[the RPA on formation and cohesion (on r2SCAN's orbitals)] Os2Zr3Hf3 (P4/mmm, no. 123): cohesive energy in the random-phase approximation = 7.09 eV/atom